WMo3N2 (Cm), -1.5% biaxial strain in the (001) plane by DFT-PBE -> electronic density of states near the Fermi level (within about 0.4 eV) 0.616 states/eV per atom, E_strain 9.061 meV per atom, mean in-plane normal stress in the tension-positive convention -7.422 GPa
Ca1 Mn2 Pb2 (No. 139), ferromagnetic (001) planes stacked antiferromagnetically by LDA (VWN) -> electronic density of states near the Fermi level (within about 0.4 eV) 0.816 states/eV per atom, largest local spin magnetic moment μ_spin 3.568 Bohr magnetons